DFT results

crystal; case; method; remark; non-dissociative adsorption energy (negative if bound) [eV]
bare Cu(111); CF3C2H4SH adsorbed, 0.88 nm² cell; rev-vdW-DF2//r²SCAN+rVV10; this method missed its lab check on desorption; -0.74